Computed values

| formula | system | method | result |
|---|---|---|---|
| bare Ge(111), with adatoms and rest atoms (2×2) | recoil ejection of Ge from the surface, kick along the outward normal to the Ge atom, which has 3 Ge-Ge bonds to the surface and lies 0.73 Å below the highest atom, 1.66 nm² cell at 0 K, one trajectory after a recoil of 6.187 eV | r²SCAN molecular dynamics | spin moment inside the atomic spheres of the germanium at 14.36 fs 0.00 μ_B; spin moment inside the atomic spheres of the germanium at 27.13 fs 0.00 μ_B; spin moment inside the atomic spheres of the germanium at 46.28 fs 0.47 μ_B; spin moment inside the atomic spheres of the germanium at 72.24 fs 0.64 μ_B; spin moment inside the atomic spheres of the germanium at 106.53 fs 0.72 μ_B; spin moment inside the atomic spheres of the germanium at 142.53 fs 0.75 μ_B |
| bare Si0.5Ge0.5(100), with buckled dimers (p(2×2)) | recoil ejection of Ge from the surface, kick along the outward normal to the Ge atom, which has 1 Ge-Ge and 2 Ge-Si bonds to the surface and lies 0.01 Å below the highest atom, 1.22 nm² cell at 0 K, one trajectory after a recoil of 7.778 eV | r²SCAN molecular dynamics | spin moment inside the atomic spheres of the germanium at 13.09 fs 0.00 μ_B; spin moment inside the atomic spheres of the germanium at 24.03 fs 0.00 μ_B; spin moment inside the atomic spheres of the germanium at 39.16 fs 0.27 μ_B; spin moment inside the atomic spheres of the germanium at 57.35 fs 0.47 μ_B; spin moment inside the atomic spheres of the germanium at 74.98 fs 0.54 μ_B; spin moment inside the atomic spheres of the germanium at 98.53 fs 0.61 μ_B |